Computed values

Task: estimate the HSE06 result for a substitutional Sb impurity at the Ga site (SbGa) in GaN (charge +1, spin 1/2, about C3v symmetry, nucleus: Ga with 4 N at 1.93 to 1.96 Å, 1.96 Å from the atom with the most spin, mean of 3 alike) (remark: the isotropic part lacks core polarization).
Answer: ⁶⁹Ga A-tensor eigenvalue of least magnitude -11.9 MHz, ⁶⁹Ga principal hyperfine coupling constant (second largest in magnitude) -15.3 MHz and ⁶⁹Ga principal hyperfine coupling constant (largest in magnitude) -15.8 MHz